First-principles data

We ran r2SCAN+rVV10 on In₂TiS₃ (space group P2₁/m, No. 11) (lattice parameters set to In₂TiSe₃ values) and found that its mean NN distance is 2.567 Å and its avg. 1NN shell distance (S site) is 2.484 Å.

When AgZnSbSe₂ (space group P2₁/m, No. 11) (lattice parameters set to AgHgSbSe₂ values) is calculated with PBEsol, the mean NN distance is 2.525 Å and the average distance from the Zn site to its 5 nearest neighbors is 2.890 Å.

We ran HSE06 on M'-yttrium orthotantalate ([100], [010] shear strain component = +1.2%) and found that its mean NN distance is 1.971 Å, its shortest bond length from Ta to its first coordination sphere is 1.864 Å and its first-shell Ta bond distance (max.) is 2.202 Å.

When lanthanum aluminium oxide (space group Pm3̄m, No. 221) (lattice parameters set to LaFeO₃ values) is calculated with r2SCAN, the mean NN distance is 2.107 Å and the average distance from the Al site to its 6 nearest neighbors is 1.946 Å.